Computed values

At the PBEsol level, TiSiC2 (space group P3m1) shows a heat of formation of -0.1 eV per atom.
At the PET-MAD-S 1.6 (machine-learned potential) level, F6 K2 Tl1 W1 (space group Fm-3m) shows a heat of formation of -2.3 eV per atom.
At the SevenNet-0 (machine-learned potential) level, Ge1 Sr2 Te3 (space group P-3m1) shows a heat of formation of -1.2 eV per atom.
According to PET-OMat-S (machine-learned potential), Nb3V2N5 (space group I4/mmm) has a heat of formation of -0.9 eV per atom.
According to SevenNet-l3i5 (machine-learned potential), ScAlTe2H2 (space group Pmm2) has a heat of formation of -0.4 eV per atom.
At the PBE level, In3GaSb4 (space group P-43m) shows a heat of formation of -0.1 eV per atom.
According to revPBE, Fe3Co2Ni (space group Cmmm) (remark: doubtful: it includes the strain energy of another functional's geometry) has a heat of formation of 0.0 eV per atom.
According to MACE-MPA-0 (machine-learned potential), YGaN2 (space group P3m1) has a heat of formation of -0.9 eV per atom.